Calculated properties

wurtzite AlN (space group P63mc), S on N's site next to a vacancy of Al, net spin 2 μB at charge 0 and 1 μB at charge -1, in a metastable form at charge -1
functional: HSE06 + one-dimensional multiphonon theory
remark: the carrier changes its orbital on the way; from an extrapolated curve; other routes probably dominate; such values missed their lab check badly, and real capture can be far faster
hole capture cross-section σ_p at 300 K via direct multiphonon emission, defect charge q = -1 before capture: 8.4e-19 cm²
hole capture cross-section σ_p at 150 K via direct multiphonon emission, defect charge q = -1 before capture: 8.7e-19 cm²
hole capture cross-section σ_p at 450 K via direct multiphonon emission, defect charge q = -1 before capture: 1.5e-18 cm²
hole capture coefficient C_p at 300 K by direct multiphonon capture, initial charge state -1: 7.8e-12 cm³/s
apparent activation energy E_σ for hole capture at charge -1, from the cross-section near 300 K: 0.02 eV

Ta diffusion along the Σ13 (31-40)[0001] symmetric tilt grain boundary in hcp Ru
functional: RPBE
remark: the same calculation in r2SCAN missed its lab check
ΔE for moving the solute from its most stable bulk Ru site to the segregation site (negative = downhill): -0.85 eV

bare β-Ga₂O₃(010), ordered monolayer of the thiol C12H26S (R-SH → RS* + H*, R = dodecyl, H* on a surface anion), areal density 4.37 nm⁻², 3-molecule supercell
functional: optB88-vdW on rev-vdW-DF2 geometries
remark: this kind of calculation missed its lab check; such changes were mostly too negative; includes a rearrangement of the surface
ΔWF upon coating (vacuum-level offset, band bending not included): -2.13 eV

zinc-blende BN, vacancy on the B sublattice (V_B), total magnetic moment 3 μB for q = 0 and 2 μB for q = -1
functional: DFT-r2SCAN
remark: such barriers missed their lab check, and real ones can be far lower
classical hole capture barrier at charge -1 from the configuration coordinate diagram: 1.11 eV
nonradiative hole capture barrier in the Marcus approximation, charge state -1 before capture: 1.02 eV

interstitial nitrogen impurity just beneath the (111) face of copper, weakest-bound of 3 N_ads per cell (5.9 nm⁻²) taken to its lowest-energy N_sub site ≤ 2.15 Å deep, the rest remaining N_ads
functional: rev-vdW-DF2
remark: this atom moved to a lower site on the surface, so it may no longer be the most weakly bound; metastable, as a structure with a displaced host atom lies lower
lowest of three vibrational eigenfrequencies with only the N atom free to move: 335 cm^-1
wavenumber ν̃ of the second highest of three localised nitrogen vibrations in a static lattice: 352 cm^-1
vibrational wavenumber of N in the frozen host (highest of its three modes): 592 cm^-1

Ge(110), with one F on each top Ge atom, etch step (*Ge)(*GeF)2GeF + HCl(g) → (*Ge)(*GeF)GeClF + *GeHF (HCl breaking the Ge-Ge chain bond), 1.36 nm² cell
functional: transition-state theory on r2SCAN+rVV10
remark: this method missed its lab check on barriers
decadic logarithm of the barrier-crossing frequency per vacant site in s⁻¹ from the gas at 1 Torr and 25 °C: -20.1
decadic logarithm of the barrier-crossing frequency per vacant site in s⁻¹ from the gas at 1 Torr and 250 °C: -10.4
decadic logarithm of the barrier-crossing frequency per vacant site in s⁻¹ from the gas at 1 Torr and 600 °C: -5.0
base-10 logarithm of the first-order rate constant in s⁻¹ for reaction of the adsorbed reactant at 25 °C: -15.8
base-10 logarithm of the first-order rate constant in s⁻¹ for reaction of the adsorbed reactant at 250 °C: -3.8
base-10 logarithm of the first-order rate constant in s⁻¹ for reaction of the adsorbed reactant at 600 °C: 2.6

gaseous GeBr2I, name: dibromoiodogermyl radical
functional: binary-encounter-Bethe (BEB) theory on Hartree-Fock orbitals with an ωB97M-V threshold
remark: this method missed its lab check
peak electron-impact total ionization cross section (TICS): 15.9 Å²

wurtzite GaN (space group P6₃mc), Fe–B complex (Fe_Ga–B_Ga), charge 0, C1 symmetry, local vibrational mode: the 3rd highest of 7
functional: DFT-r2SCAN
remark: may lie within the host's longitudinal optical band
fractional contribution of the defect's boron atom to the kinetic energy of the mode: 0.35
modal KE fraction (N neighbour, 1.67 Å from defect B): 0.14
modal KE fraction (N neighbour, 1.68 Å from defect B): 0.09
modal KE fraction (N neighbour, 1.65 Å from defect B): 0.08
modal KE fraction (N neighbour, 1.66 Å from defect B): 0.02
inclination to the c axis of the motion of the boron atom in the defect: 51 °

aqueous-phase scission of the molybdenum–oxygen bond in MoO₂(OH)-OMoO₂OH (a molecular model for MoO₃) by the OH⁻ ion, etchant 1 mol dm⁻³, 1 additional explicit solvent water, hydrolytic cleavage
functional: r2SCAN-D4/SMD//B3LYP-D4
remark: this method missed its lab check; the metal has fewer neighbors than in many solids, so may react far more easily than its film; the metal may hold too few waters; with so few waters the barrier may be far off; ωB97M-V's barriers on metals are below measured ones; forms with a further bridge, which can be much lower, were left out
Gibbs free energy of activation ΔG‡ at 25 °C for the greatest climb from the reactants or any previously reached minimum: 19.4 kJ mol⁻¹
common logarithm of the transition-state theory (TST) rate per bond per second in 1 molar etchant at 25 °C: 9.4

amorphous In-Ga-Zn-O (In:Ga:Zn = 2:3:1), O atom (bonded to 1 In and 2 Ga; 3.78 Å from the defect) at an O vacancy holding one H (charge +1; as H on metal; the missing O was bonded to 2 In and 2 Ga; nearest metals Ga at 1.9 Å, Ga at 2.4 Å, In at 2.4 Å, In at 2.8 Å and In at 3.4 Å)
functional: HSE06 on r2SCAN geometries
remark: such values missed their lab check; a learned potential made the glass
electric quadrupole coupling constant C_Q of the O-17 nucleus: 5.93 MHz

IrCl(CO)* → IrCl* + CO* step on a mixed Al/Ir-terminated IrAl(110) slab carrying 4.9 co-adsorbed I per nm², cell cross-section 1.02 nm^2
functional: rev-vdW-DF2
remark: this method missed its lab check on clean surfaces' barriers
activation energy from the adsorbed reactant: 1.73 eV
reverse activation barrier from the separately adsorbed products: 1.99 eV
ΔE_a,app (covered − clean), with gas-phase reference states: 1.19 eV

monoclinic ZrO₂ (space group P2₁/c), F–Cl complex (F_O–Cl_O), charge -1, spin 1/2, on the O site with 3 Zr at a mean 2.09 Å and the O site with 3 Zr at a mean 2.09 Å, about C1 symmetry, nucleus: Zr with 7 O at 2.06 to 2.26 Å, 3.19 Å from the atom with the most spin
functional: PBEsol on HSE06 geometries
remark: hardly checked against measurements for such a metal; this charge is never the stable one; much of the isotropic part may be the PAW potential's error; the isotropic part is numerically unsure by about 3 MHz; the orbital term is left out, and may be large; the isotropic part lacks core polarization
⁹¹Zr Fermi contact term A_iso: 18.2 MHz